When orthorhombic PbSi₄CGe₄ [Imm2] (+3% biaxial strain in the (001) plane, other dimensions held) is calculated with RPBE (remark: doubtful), the mean density of states in a window of roughly ±0.2 eV centred on EF is 0.107 states/eV per atom.

When Pb2RuTaO6 [Pmm2] is calculated with PBE, the mean density of states in a window of roughly ±0.2 eV centred on EF is 0.271 states/eV per atom, the spin polarization near EF is -55.34 % and the maximum spin magnetic moment on a single atom is 0.568 Bohr magnetons.